Simulation summary

AlHBr2/Mo(110) adsorption system by optB88-vdW//rev-vdW-DF2 (remark: the same calculation in rev-vdW-DF2 missed its lab check on binding energies; some starts fell apart, so it may be short-lived) => harmonic free energy of adsorption at 10 Pa (200 °C) -1.56 eV, harmonic free energy of adsorption at 10 Pa (300 °C) -1.30 eV, harmonic free energy of adsorption at 10 Pa (400 °C) -1.04 eV
HN(CH3)2 adsorbed on Al-terminated θ-CuAl2(001) by RPBE//rev-vdW-DF2 (remark: the same calculation in rev-vdW-DF2 missed its lab check on binding energies) => harmonic free energy of adsorption at 10 Pa (200 °C) 0.74 eV, harmonic free energy of adsorption at 10 Pa (300 °C) 0.99 eV, harmonic free energy of adsorption at 10 Pa (400 °C) 1.24 eV
HBr adsorbed on Si-terminated tetragonal MoSi2(112) by optB88-vdW//rev-vdW-DF2 (remark: the same calculation in rev-vdW-DF2 missed its lab check on binding energies) => harmonic free energy of adsorption at 10 Pa (200 °C) 0.67 eV, harmonic free energy of adsorption at 10 Pa (300 °C) 0.87 eV, harmonic free energy of adsorption at 10 Pa (400 °C) 1.07 eV
HCl/Ru(0001) adsorption system by rev-vdW-DF2 (remark: this method missed its lab check on binding energies; some starts fell apart, so it may be short-lived) => harmonic free energy of adsorption at 10 Pa (200 °C) 0.60 eV, harmonic free energy of adsorption at 10 Pa (300 °C) 0.80 eV, harmonic free energy of adsorption at 10 Pa (400 °C) 0.99 eV